compound	symmetry	case	experiment	method	remark	result
Li3UO4	I4/mmm	-	-	hybrid DFT (HSE06)	-	highest spin moment of any atom 1.075 μ_B
CsKSn2O3	C2	-	-	AK13	-	orientationally averaged effective hole mass (harmonic average) 0.554 m₀
Zr₃Pt	No. 223	-	-	HSE03	-	G_Hill 26.56 GPa; Hill Young's modulus EH 74.89 GPa; elastic tensor component C11 223.2 GPa; elastic tensor component C12 96.37 GPa; elastic tensor component C44 13.47 GPa; Poisson's ratio (Voigt–Reuss–Hill average) 0.410
ordered Ge₀.₈Sn₀.₂S₀.₂Se₀.₈	No. 160	+2.25% uniaxial strain along [1-100]	-	DFT (r2SCAN)	-	atomic volume 24 Å³/atom
Pd₄Mo	No. 166	on the lattice of Ta4Mo	-	DFT (r2SCAN)	-	DOS within ~0.2 eV of EF 0.859 states/eV per atom; directionally averaged bare plasma frequency 2.948 eV; ab-plane unscreened plasma frequency 3.124 eV; Drude plasma energy ħω_p along the c axis 2.561 eV; orientation-averaged ρλ product 18.20 10⁻¹⁶ Ω m²; in-plane ρλ product 16.11 10⁻¹⁶ Ω m²
ordered In₀.₅Ga₀.₅P₀.₅Sb₀.₅	No. 160	+3.6% uniaxial strain along [0001]	-	hybrid DFT (HSE06)	-	DOS within ~0.2 eV of EF 0.040 states/eV per atom; strain energy per atom 11.64 meV per atom; σ (uniaxial, tension positive) 3.771 GPa
PdAuCu₂	No. 160	-	-	DFT (PBEsol)	-	elastic tensor component C13 129.8 GPa; elastic tensor component C33 266.3 GPa; elastic tensor component C44 48.96 GPa; Poisson's ratio (Voigt–Reuss–Hill average) 0.368; longitudinal wave velocity of the polycrystalline aggregate 4.359 km/s; transverse sound velocity vt of the polycrystalline aggregate 1.994 km/s
chalcopyrite CuBSe₂	No. 122	-1.5% uniaxial strain along [110]	-	DFT (r2SCAN)	-	average lateral strain 0.392 %
Ta₂CuAl	No. 139	-	-	SCAN	-	atomic volume 15 Å³/atom
ReMn₂Ga	No. 225	-	-	hybrid DFT (HSE06)	-	bulk modulus B 288 GPa
SrAg₂SnSi	No. 107	-	-	DFT (PBEsol)	-	intrinsic resistivity at 300 K 12 uOhm cm
lanthanum hafnate	No. 227	on the lattice of Lu2Hf2O7	La2Hf2O7 (pyrochlore, Fd-3m): static permittivity 22 (298 K, approximate, 25 nm epitaxial film on Si(001), high frequency, C-V accumulation capacitance)	DFT (r2SCAN)	-	static εr 18
Nb₂CoIr₃	No. 166	-	-	DFT-LDA	doubtful: it includes the strain energy of another functional's geometry	E_form -0.3 eV atom⁻¹
BaPb₃F₈	No. 221	-	-	PET-MAD-S 1.6 (machine-learned potential)	-	G_Hill 25.29 GPa; Hill Young's modulus EH 67.89 GPa; elastic tensor component C11 107.0 GPa; elastic tensor component C12 54.21 GPa; elastic tensor component C44 24.58 GPa; frequency of the highest optical mode at Γ in the computed cell 321.0 cm-1
TiSnPt₃Se₁₀	No. 156	at 1.5 GPa	-	HSE06+D3(BJ)	-	DOS within ~0.4 eV of EF 0.124 states/eV per atom
AgHg2InSe4	I-42m	-3% biaxial strain in the (001) plane	-	r2SCAN+D3(BJ)	-	atomic volume 28 Å³/atom
Ag3Cd	Pm-3m	-	-	DFT (r2SCAN)	-	E_form -0.1 eV atom⁻¹
In3AlAs4	R3m	-	-	PET-OMat-S+D3(BJ) (machine-learned potential)	-	atomic volume 27 Å³/atom
H₃SBr	No. 160	-	-	optB88-vdW	-	calculated bandgap energy 4.9 eV
PtAsTe	No. 31	-	-	vdW-DF-cx	-	atomic volume 23 Å³/atom
Cd4Hg2S3Te3	Cm	-	-	DFT-LDA	doubtful: it includes the strain energy of another functional's geometry	E_form -0.3 eV atom⁻¹
ordered Mg₀.₇₅Zn₀.₂₅S₀.₇₅Se₀.₂₅	No. 156	-	-	M06-SX	-	calculated lowest direct band-gap energy E_dir 3.512 eV
Mg2Cu3In	Cmmm	-	-	DFT (PBEsol)	-	min. optical phonon freq. at Γ (imag. as negative) 53.50 cm-1
anti-CdI2-type dititanium oxide	-	-	-	DFT (PBEsol)	-	DOS within ~0.2 eV of EF 0.364 states/eV per atom; mean Fermi speed 3.688 10⁵ m/s; directionally averaged bare plasma frequency 3.665 eV; ab-plane unscreened plasma frequency 3.015 eV; Drude plasma energy ħω_p along the c axis 4.703 eV; orientation-averaged ρλ product 15.87 10⁻¹⁶ Ω m²
Cu₃NbS₂Te₂	No. 35	-	-	DFT (PBEsol)	-	Debye temperature ΘD from the average sound velocity 254.6 K
La2AgCu3	Pmm2	-	-	SCAN+rVV10	doubtful: it includes the strain energy of another functional's geometry	E_form -0.2 eV atom⁻¹
NaLiAgBi	No. 216	on the lattice of NaLiAgSb	-	PET-MAD-S 1.6 (machine-learned potential)	-	min. optical phonon freq. at Γ (imag. as negative) 93.38 cm-1
AgInS₂O₈	No. 12	-	-	mBEEF	-	atomic volume 14 Å³/atom
ordered AuGaSe₁.₅S₀.₅	No. 6	-	-	HLE17	-	calculated bandgap energy 1.7 eV
zinc-blende GaN	F-43m	+2% biaxial strain in the (110) plane	-	GFN1-xTB (tight binding)	-	strain energy per atom 6.250 meV per atom; average in-plane stress (tensile positive) 3.753 GPa
Ni6InSn5	R32	-	-	r2SCAN+rVV10	doubtful	excess enthalpy over a mechanical mixture of P63/mmc NiSn and P63/mmc NiIn -6.997 meV per atom
CaAgGa2Ge	I4mm	-	-	DFT (PBEsol)	-	intrinsic resistivity at 300 K 18 uOhm cm